DFT results

Compound & Symmetry & System & experiment & Theory & Result \\
\hline
monoclinic Sr$_2$CoZnO$_2$Se$_2$ & Cm, monoclinic & fluorine substitutional on oxygen (F$_{\mathrm{O}}$) (next to 1 Zn), 1/8 substitution & - & r2SCAN meta-GGA & lattice constant a 6.982 Å; lattice constant b 4.033 Å; lattice constant c 11.57 Å; mean distance from the doped site to its nearest neighbour 2.094 Å; change in volume per atom 0.055 % \\
L21 NbCo$_2$Al & - & scandium substitutional on niobium (Sc$_{\mathrm{Nb}}$), 1/8 substitution & - & r2SCAN meta-GGA & lattice constant a 5.937 Å; mean distance from the doped site to its 8 nearest neighbours 2.627 Å; change in volume per atom 0.121 % \\
tetragonal spinel copper chromite & - & silver substitutional on copper (Ag$_{\mathrm{Cu}}$), 1/4 substitution & - & r2SCAN meta-GGA & lattice constant a 5.929 Å; lattice constant c 8.335 Å; mean distance from the doped site to its 4 nearest neighbours 2.147 Å; change in volume per atom 2.608 % \\
tetragonal Ga$_5$Al$_2$As$_7$ & I-4m2, tetragonal & - & - & GGA-PBEsol & lattice constant a 4.008 Å; lattice constant c 39.59 Å \\
monoclinic HfZrSn$_2$S$_8$ & C2/m, monoclinic & - & - & r2SCAN meta-GGA & lattice constant a 12.80 Å; lattice constant b 7.347 Å; lattice constant c 7.339 Å \\
tetragonal Ba$_2$SrCa & P4mm, tetragonal & - & - & r2SCAN meta-GGA & lattice constant a 4.971 Å; lattice constant c 9.248 Å; density 2.924 g/cm³; mean distance to the nearest neighbour 4.146 Å; shortest distance between two atoms 4.086 Å \\
YRhZn & - & (10-10) slab, approximately 12 Å thick, indexed in the unit cell of the ordered structure & - & GGA-PBEsol & lattice constant a 3.833 Å; lattice constant b 7.039 Å; mean distance to the nearest neighbour 2.664 Å; height between the outermost atoms 10.77 Å \\
tetragonal Zn$_3$Ga$_2$Sn$_3$N$_8$ & P-4, tetragonal & carbon substitutional on nitrogen (C$_{\mathrm{N}}$) (next to 1 Ga, 2 Sn and 1 Zn), dopant: C, 12.5% & - & r2SCAN meta-GGA & lattice constant a 4.703 Å; lattice constant c 9.441 Å; mean distance from the doped site to its 4 nearest neighbours 2.066 Å; change in volume per atom 0.741 % \\
rhombohedral Sc$_4$Al$_3$N$_7$ & R3m, rhombohedral & carbon substitutional on nitrogen (C$_{\mathrm{N}}$) (site 2 of 7), dopant: C, 4.76% & - & r2SCAN meta-GGA & lattice constant a 3.058 Å; lattice constant c 52.38 Å; mean distance from the doped site to its 6 nearest neighbours 2.226 Å; change in volume per atom 0.590 % \\
orthorhombic ZrSSe & Pmn2$_1$, orthorhombic & - & - & HSE06+D3 & lattice constant a 3.722 Å; lattice constant b 6.431 Å; lattice constant c 12.52 Å; density 4.481 g/cm³; mean distance to the nearest neighbour 2.592 Å; mean spacing of the layers 6.262 Å \\
AuGa5Te8 & P-42m & Bi substituting for Te (next to 1 Au and 2 Ga), 3.12% Bi & - & r2SCAN meta-GGA & lattice constant a 5.950 Å; lattice constant c 12.33 Å; mean distance from the doped site to its 3 nearest neighbours 2.746 Å; change in volume per atom 0.139 % \\
hexagonal LaNiIn & P-62m, hexagonal & - & a = 7.613, c = 4.035 Å (Fe2P type) & r2SCAN meta-GGA & lattice constant a 7.515 Å; lattice constant c 4.110 Å; density 7.743 g/cm³; mean distance to the nearest neighbour 2.881 Å; shortest distance between two atoms 2.732 Å \\